We ran r2SCAN+rVV10 on a neutral vacancy on the Ag sublattice in orthorhombic silver tantalum sulfide AgTaS3 (#63) and found that its total magnetic moment difference (cell with one vacancy minus perfect cell) is 0.00 μ_B. When a neutral O vacancy in Bi3Ge3O11 (Pn-3) is calculated with DFT-r2SCAN, the total magnetic moment difference (cell with one vacancy minus perfect cell) is 1.33 μ_B.